DFT results

Zn$_{3}$Te$_{2}$Se [Cc, #9], (010) slab by band alignment in G0W0 (on r2SCAN's bands) => ionisation energy by G0W0 6.33 eV, electron affinity by G0W0 at the most stable face 3.85 eV